PET-MAD-S 1.6 (machine-learned potential) predicts that tetragonal ordered W0.5Mo0.5O3 (space group P4mm, no. 99) (at 6 GPa) (remark: without LO-TO splitting) has a highest phonon wavenumber at q = 0 (without LO–TO splitting) of 1033 cm^-1. PET-MAD-S 1.6+D3(BJ) (machine-learned potential) predicts that rhombohedral ZnSnN2 (space group R3m, no. 160) (remark: without LO-TO splitting) has a highest phonon wavenumber at q = 0 (without LO–TO splitting) of 666 cm^-1. PBEsol predicts that an atomically thin sheet of ordered Hf0.5Zr0.5S2 (+0.8% uniaxial strain along a shortest lattice vector) (remark: without LO-TO splitting) has a highest phonon wavenumber at q = 0 (without LO–TO splitting) of 332 cm^-1. MACE-MPA-0 (machine-learned potential) gives trigonal GdYbAl2O6 (space group P-3m1, no. 164) (remark: without LO-TO splitting) a highest phonon wavenumber at q = 0 (without LO–TO splitting) of 700 cm^-1.